First-principles data

CS$_{14}$ [R$\bar{3}$m], at 4.5 GPa
functional: AM05
calculated energy band gap: 2.1 eV

NbNi$_{7}$ [Fm$\bar{3}$m]
functional: hybrid DFT (HSE06)
calculated energy band gap: 0.0 eV

Ca$_{6}$Cr$_{2}$O [Fm$\bar{3}$m]
functional: DFT (r2SCAN)
remark: not the ground state
calculated energy band gap: 0.0 eV

InAl$_{2}$As$_{3}$ [Cm], Imm2 ordering
functional: SCAN0
calculated energy band gap: 2.8 eV

GdAlH$_{6}$ [R$\bar{3}$m], keeping the PrAlH$_{6}$ lattice
functional: hybrid DFT (HSE06)
calculated energy band gap: 2.7 eV

copper zinc germanium sulfide (Cu₂ZnGeS₄) [Ama2, #40], (001) in-plane biaxial strain of -3%
functional: hybrid DFT (HSE06)
remark: doubtful: the cell may not be fully relaxed
calculated energy band gap: 1.5 eV
expt.: unstrained Cu2ZnGeS4 (orthorhombic, Pmn21): band gap = 2.04 eV

C$_{20}$H$_{20}$S$_{2}$ [P$\bar{1}$]
functional: HSE06+D3
calculated energy band gap: 3.5 eV

Zr$_{2}$MoC$_{2}$ [P4/mbm]
functional: SG4
calculated energy band gap: 0.0 eV